{"formula": "V10Ge6B", "sg": "P-31m", "xc": "r²SCAN", "2p orbital population per B atom (occupied states)": 2.6, "occupied B 2p band centre relative to E_F [eV]": -3.33}
{"formula": "trigonal La14Co3Au6", "sg": "P3m1, no. 156", "xc": "r²SCAN", "5d orbital population per La atom (occupied states)": 2.3, "occupied La 5d band centre relative to E_F [eV]": -1.55, "4f orbital population per La atom (occupied states)": 0.2, "occupied La 4f band centre relative to E_F [eV]": -1.57, "3d orbital population per Co atom (occupied states)": 7.9, "occupied Co 3d band centre relative to E_F [eV]": -1.70}
{"formula": "tetragonal V2CrPt9", "sg": "P4/mmm, no. 123", "xc": "r²SCAN", "3d orbital population per V atom (occupied states)": 3.7, "occupied V 3d band centre relative to E_F [eV]": -2.31, "3d orbital population per Cr atom (occupied states)": 4.9, "occupied Cr 3d band centre relative to E_F [eV]": -1.95, "5d orbital population per Pt atom (occupied states)": 8.9, "occupied Pt 5d band centre relative to E_F [eV]": -3.84}
{"formula": "tetragonal LaSnOS2", "sg": "P4/nmm, no. 129", "xc": "r²SCAN", "5d orbital population per La atom (occupied states)": 1.2, "occupied La 5d band centre relative to E_F [eV]": -2.85, "4f orbital population per La atom (occupied states)": 0.2, "occupied La 4f band centre relative to E_F [eV]": -1.96, "5s orbital population per Sn atom (occupied states)": 1.6, "occupied Sn 5s band centre relative to E_F [eV]": -6.61}
{"formula": "rhombohedral Ba2CuAu6Ge", "sg": "R-3m, no. 166", "xc": "r²SCAN", "4s orbital population per Ge atom (occupied states)": 1.6, "occupied Ge 4s band centre relative to E_F [eV]": -9.53, "4p orbital population per Ge atom (occupied states)": 3.4, "occupied Ge 4p band centre relative to E_F [eV]": -4.02}
{"formula": "hexagonal LaIr3Pd2", "sg": "P6/mmm, no. 191", "xc": "r²SCAN", "5d orbital population per La atom (occupied states)": 2.1, "occupied La 5d band centre relative to E_F [eV]": -2.89, "4f orbital population per La atom (occupied states)": 0.2, "occupied La 4f band centre relative to E_F [eV]": -2.03, "5d orbital population per Ir atom (occupied states)": 7.9, "occupied Ir 5d band centre relative to E_F [eV]": -2.79}
{"formula": "orthorhombic CaLa2Cu2Zn2Si4", "sg": "Immm, no. 71", "xc": "r²SCAN", "5d orbital population per La atom (occupied states)": 2.4, "occupied La 5d band centre relative to E_F [eV]": -2.81, "4f orbital population per La atom (occupied states)": 0.2, "occupied La 4f band centre relative to E_F [eV]": -1.89, "3d orbital population per Cu atom (occupied states)": 9.7, "occupied Cu 3d band centre relative to E_F [eV]": -3.51}
{"formula": "tetragonal Cu3CrS4", "sg": "I-42m, no. 121", "xc": "r²SCAN", "3d orbital population per Cu atom (occupied states)": 9.6, "occupied Cu 3d band centre relative to E_F [eV]": -2.33, "3d orbital population per Cr atom (occupied states)": 4.8, "occupied Cr 3d band centre relative to E_F [eV]": -2.61, "3p orbital population per S atom (occupied states)": 4.8, "occupied S 3p band centre relative to E_F [eV]": -3.84}
{"formula": "monoclinic Mg7PdIn2", "sg": "C2/c, no. 15", "xc": "r²SCAN", "4d orbital population per Pd atom (occupied states)": 9.7, "occupied Pd 4d band centre relative to E_F [eV]": -3.50, "5s orbital population per In atom (occupied states)": 1.6, "occupied In 5s band centre relative to E_F [eV]": -5.56, "5p orbital population per In atom (occupied states)": 3.5, "occupied In 5p band centre relative to E_F [eV]": -2.37}
{"formula": "monoclinic Li3YPu2S6", "sg": "C2/m, no. 12", "xc": "r²SCAN", "4d orbital population per Y atom (occupied states)": 1.7, "6d orbital population per Pu atom (occupied states)": 2.1, "5f orbital population per Pu atom (occupied states)": 5.3, "band center ε_5f − E_VBM of occupied Pu states [eV]": -0.61, "3p orbital population per S atom (occupied states)": 4.8, "band center ε_3p − E_VBM of occupied S states [eV]": -2.93}
{"formula": "monoclinic LiInGaI3", "sg": "P2_1/m, no. 11", "xc": "r²SCAN+rVV10", "5s orbital population per In atom (occupied states)": 1.9, "band center ε_5s − E_VBM of occupied In states [eV]": -3.19, "5p orbital population per In atom (occupied states)": 1.0, "4s orbital population per Ga atom (occupied states)": 1.9, "band center ε_4s − E_VBM of occupied Ga states [eV]": -3.77, "4p orbital population per Ga atom (occupied states)": 1.1}
{"formula": "tetragonal RbK4CuO2Se", "sg": "P4/mmm, no. 123", "xc": "r²SCAN+rVV10", "2p orbital population per O atom (occupied states)": 5.3, "band center ε_2p − E_VBM of occupied O states [eV]": -2.26, "4p orbital population per Se atom (occupied states)": 5.4, "band center ε_4p − E_VBM of occupied Se states [eV]": -1.51}
{"formula": "Pu4Cl5F4", "sg": "I4/m", "xc": "r²SCAN+U", "2p orbital population per F atom (occupied states)": 5.5, "occupied F 2p band centre relative to E_F [eV]": -7.52}
{"formula": "orthorhombic CuAgIn", "sg": "Pnma, no. 62", "xc": "r²SCAN", "5p orbital population per In atom (occupied states)": 2.6, "occupied In 5p band centre relative to E_F [eV]": -3.60}
{"formula": "tetragonal FeGaAl", "sg": "I4mm, no. 107", "xc": "r²SCAN", "3d orbital population per Fe atom (occupied states)": 7.0, "occupied Fe 3d band centre relative to E_F [eV]": -1.71, "4s orbital population per Ga atom (occupied states)": 1.0, "occupied Ga 4s band centre relative to E_F [eV]": -6.84, "4p orbital population per Ga atom (occupied states)": 2.3, "occupied Ga 4p band centre relative to E_F [eV]": -4.12}
{"formula": "rhombohedral Sc8CSe3S4", "sg": "R-3m, no. 166", "xc": "r²SCAN", "3d orbital population per Sc atom (occupied states)": 1.9, "occupied Sc 3d band centre relative to E_F [eV]": -3.48, "2p orbital population per C atom (occupied states)": 3.5, "occupied C 2p band centre relative to E_F [eV]": -2.92, "4p orbital population per Se atom (occupied states)": 4.7, "occupied Se 4p band centre relative to E_F [eV]": -5.04}
{"formula": "tetragonal Pd3Au4Bi", "sg": "I4/mmm, no. 139", "xc": "r²SCAN", "4d orbital population per Pd atom (occupied states)": 9.4, "occupied Pd 4d band centre relative to E_F [eV]": -2.25, "5d orbital population per Au atom (occupied states)": 9.7, "occupied Au 5d band centre relative to E_F [eV]": -4.19, "6s orbital population per Bi atom (occupied states)": 1.9, "occupied Bi 6s band centre relative to E_F [eV]": -10.95}
{"formula": "LaAu3Zn4", "sg": "P4/mmm", "xc": "r²SCAN", "3d orbital population per Zn atom (occupied states)": 10, "occupied Zn 3d band centre relative to E_F [eV]": -7.48}
{"formula": "tetragonal OsO2", "sg": "P4_2/mnm, no. 136", "xc": "r²SCAN", "5d orbital population per Os atom (occupied states)": 5.8, "occupied Os 5d band centre relative to E_F [eV]": -3.08, "2p orbital population per O atom (occupied states)": 4.8, "occupied O 2p band centre relative to E_F [eV]": -5.85}
{"formula": "CaBiO3", "sg": "R3", "xc": "r²SCAN", "6s orbital population per Bi atom (occupied states)": 1.4, "band center ε_6s − E_VBM of occupied Bi states [eV]": -8.84, "6p orbital population per Bi atom (occupied states)": 1.2, "band center ε_6p − E_VBM of occupied Bi states [eV]": -4.23, "2p orbital population per O atom (occupied states)": 5.1, "band center ε_2p − E_VBM of occupied O states [eV]": -2.53}
{"formula": "tetragonal BaAl2Si2", "sg": "I4/mmm, no. 139", "xc": "r²SCAN", "5p orbital population per Ba atom (occupied states)": 5.9, "occupied Ba 5p band centre relative to E_F [eV]": -13.78, "3p orbital population per Al atom (occupied states)": 2.3, "occupied Al 3p band centre relative to E_F [eV]": -3.83, "3p orbital population per Si atom (occupied states)": 3.0, "occupied Si 3p band centre relative to E_F [eV]": -3.07}
{"formula": "triclinic SrUO2(SeO3)2", "sg": "P-1, no. 2", "xc": "r²SCAN", "6d orbital population per U atom (occupied states)": 1.7, "band center ε_6d − E_VBM of occupied U states [eV]": -3.52, "5f orbital population per U atom (occupied states)": 2.6, "band center ε_5f − E_VBM of occupied U states [eV]": -1.95, "4p orbital population per Se atom (occupied states)": 2.1, "band center ε_4p − E_VBM of occupied Se states [eV]": -4.56}
{"formula": "trigonal La2AgAuGe2", "sg": "P3m1, no. 156", "xc": "r²SCAN", "5d orbital population per Au atom (occupied states)": 9.5, "occupied Au 5d band centre relative to E_F [eV]": -5.44, "4s orbital population per Ge atom (occupied states)": 1.4, "occupied Ge 4s band centre relative to E_F [eV]": -8.79, "4p orbital population per Ge atom (occupied states)": 3.2, "occupied Ge 4p band centre relative to E_F [eV]": -2.48}
{"formula": "monoclinic Bi2RuO5", "sg": "P2_1/c, no. 14", "xc": "r²SCAN", "6s orbital population per Bi atom (occupied states)": 1.7, "band center ε_6s − E_VBM of occupied Bi states [eV]": -9.78, "6p orbital population per Bi atom (occupied states)": 1.4, "band center ε_6p − E_VBM of occupied Bi states [eV]": -4.99, "4d orbital population per Ru atom (occupied states)": 5.9, "band center ε_4d − E_VBM of occupied Ru states [eV]": -3.75}